First-principles data

* gas-phase dissociative electron attachment e⁻ + MoCl(OEt) → MoCl⁻ + OEt: PBE0-D3(BJ)//ωB97X-D3(BJ) (remark: not checked against measurements; a ground state's spin is unsure; a structure keeps a stray imaginary mode) thermodynamic threshold energy at 0 K 2.27 eV
* hydrogenated amorphous SiCN with 21 atomic percent hydrogen (simulated as Si46N32C26H28), reaction Si-C + H2O → Si-OH + H-C of one molecule with one Si-C bond, at a typical Si–C linkage of 1.9 Å, target Si bonded to 2 N and 2 C, leaving C to 2 H and 2 Si, with Si–C–X angles of 107°, 110° and 112°: PBE0-D3(BJ) on r2SCAN+rVV10 geometries (remark: the same calculation in r2SCAN+rVV10 missed its lab check on reaction energies; the glass is a bond-switching model; this glass's gap and easiest reactions may be those of defects) overall reaction energy from the free gas molecule and guest-free glass to the product (negative if downhill) -0.69 eV
* an isolated pair of neutral Hg and Bi atoms, lowest electronic state found, relative to the separate atoms: scalar-relativistic r2SCAN (remark: not checked against measurements; lacks spin-orbit coupling, which matters here) pair potential V(r) at r = 1.2 Å 179.8 eV, pair potential V(r) at r = 1.3 Å 118.1 eV, pair potential V(r) at r = 1.4 Å 77.19 eV, pair potential V(r) at r = 1.5 Å 50.62 eV, pair potential V(r) at r = 1.6 Å 33.26 eV, pair potential V(r) at r = 1.8 Å 14.32 eV
* amorphous Ga-Zn oxide (Ga:Zn = 1:1), Zn atom (neighbours O at 1.93, 1.95, 1.95 and 2.11 Å; nearest metal Zn at 2.75 Å; 3.79 Å from the defect) at an O vacancy (charge +1; the missing O was bonded to 1 Ga and 2 Zn; nearest metals Ga at 1.6 Å, Zn at 1.8 Å, Zn at 2.3 Å, Ga at 3.1 Å and Ga at 3.5 Å): HSE06 on r2SCAN geometries (remark: not checked against measurements; a learned potential made the glass; the isotropic part lacks core polarization; this form is never the stable one in HSE06) isotropic value of the ⁶⁷Zn hyperfine A tensor -3.9 MHz, ⁶⁷Zn hyperfine coupling A_xx (smallest-magnitude principal value) -3.6 MHz, ⁶⁷Zn hyperfine principal value (intermediate in magnitude) -3.9 MHz, principal ⁶⁷Zn hyperfine coupling constant of largest magnitude -4.1 MHz
* the gas-phase reaction [CuMe]2 → 2 CuMe: ωB97M-V//PBE0-D3(BJ) (remark: not checked against measurements; unsure, as CCSD(T) disagrees) dissociation enthalpy ΔH at 298 K 103.7 kJ mol⁻¹, reaction Gibbs free energy at 298 K and 1 bar 68 kJ mol⁻¹, reaction Gibbs free energy at 500 K and 1 bar 43 kJ mol⁻¹, reaction Gibbs free energy at 700 K and 1 bar 18 kJ mol⁻¹
* Ge-doped rutile TiO2 (1 Ge replacing Ti in 8 formula units), (101) film coherently strained to MoO2, space group P1, axes of the ideal rutile cell, single domain at 0 K and constant strain: DFT-LDA (remark: the same calculation in r2SCAN+rVV10 missed its lab check; the cell is polar, so this may be a frozen ferroelectric's response; undoped rutile TiO2 comes out much too soft) smallest principal static dielectric constant ε_s,min 60.3, second-largest principal static dielectric constant 116, largest principal component of the total (electronic + ionic) static dielectric tensor 230
* atomic F adsorbed on bare Au(111), coverage 0.86 per nm²: rev-vdW-DF2 (remark: the same calculation in r2SCAN+rVV10 missed its lab check; the real surface's reconstruction is left out) E_slab+ads − E_slab − E_ads,free -3.05 eV, adsorption energy per half F2 molecule consumed, free F2 as reference -1.87 eV
* Ti(CH3) adsorbed on N/Ti-terminated TiN(100): rev-vdW-DF2 shortest adsorbate-to-substrate Ti–N bond distance 1.87 Å, minimum Ti-Ti bond length between adsorbate and surface 2.87 Å, shortest adsorbate-to-substrate C–Ti bond distance 2.47 Å, Ti–C bond length in the adsorbate 2.06 Å, maximum C–H bond distance in the adsorbate 1.12 Å
* hydroxylated monoclinic ZrO2(-111), with 4.5 bridging OH per nm², reaction O-H* + SiMe2(NMe2)2 → O-SiMe2(NMe2)* + HNMe2 (SiMe2(NMe2)2 = bis(dimethylamino)dimethylsilane), 1.33 nm² cell: r2SCAN+rVV10 (remark: this method missed its lab check on barriers) ΔE‡ relative to the separated reactants -0.55 eV
* gas-phase reaction SiH2(NHtBu)2 → Si(NHtBu)2 + H2: transition-state theory on ωB97M-V//PBE0-D3(BJ) (remark: not checked against measurements) lg(k∞/s⁻¹) at T = 200 °C -19.3, lg(k∞/s⁻¹) at T = 300 °C -13.6, lg(k∞/s⁻¹) at T = 400 °C -9.6
* CH2 on clean C54-TiSi2(001), associative (non-dissociative) adsorption at 0.64 nm⁻²: r2SCAN+rVV10 (remark: the thin slab distorts; the surface is metastable, as it has a lower form) Bader charge on the adsorbate (net, positive for electron loss) -1.46 e, ΔWF on adsorption -0.16 eV, size of the Hirshfeld-partitioned spin moment on the adsorbed species 0.00 μB
* reaction MoF6* + Si* → MoF5* + SiF* on Si-terminated tetragonal MoSi2(112) precovered with 16.9 Si per nm², surface cell area 1.24 nm²: harmonic transition-state theory on rev-vdW-DF2 (remark: this method missed its lab check on clean surfaces' barriers; the layer rearranges into a lower form than its reference; the surface itself rearranges; the layer has a lower arrangement that the search missed; the path may rise further; only an estimate, as no saddle converged; may be too fast, as any rise to the separated fragments isn't counted) log10 of the forward rate constant in s⁻¹ at 200 °C, per site at unit coverages -1.6, log10 of the forward rate constant in s⁻¹ at 300 °C, per site at unit coverages 0.9, log10 of the forward rate constant in s⁻¹ at 400 °C, per site at unit coverages 2.7